ZnCrPa2O8 (#12) | r²SCAN | total magnetic moment per atom: 0.00 μ_B/atom
Ag5MnBr12 (#12) | r²SCAN+rVV10 | total magnetic moment per atom: 0.00 μ_B/atom
ZnIrAsO6 (P-31c) | r²SCAN | total magnetic moment per atom: 0.00 μ_B/atom
Tl2Cr2GeSe6 (#12) | r²SCAN+rVV10 | total magnetic moment per atom: 0.00 μ_B/atom
Rh5Ga2Sb (#55) | r²SCAN | total magnetic moment per atom: 0.03 μ_B/atom
MgCoPdO4 (#74) | r²SCAN+U | total magnetic moment per atom: 0.00 μ_B/atom
La2CoPd3As4 (P-4m2) | r²SCAN | total magnetic moment per atom: 0.00 μ_B/atom
VP2O7 (#15) | r²SCAN+U | total magnetic moment per atom: 0.00 μ_B/atom
Ti3TaIn2 (#164) | r²SCAN | total magnetic moment per atom: 0.00 μ_B/atom
Pa2ZnSi3 (#187) | r²SCAN | total magnetic moment per atom: 0.00 μ_B/atom
Rb2InPuCl6 (#14) | r²SCAN+U | total magnetic moment per atom: 0.50 μ_B/atom
Na3CeY2O6 (#12) | r²SCAN+U | total magnetic moment per atom: 0.08 μ_B/atom
Sr2FeO3S (#129) | r²SCAN | total magnetic moment per atom: 0.57 μ_B/atom
RaYCuFeO5 (#99) | r²SCAN+U | total magnetic moment per atom: 0.00 μ_B/atom
La3Zn2Sn (#164) | r²SCAN | total magnetic moment per atom: 0.00 μ_B/atom
Ag6PbF12 (#148) | r²SCAN | total magnetic moment per atom: 0.11 μ_B/atom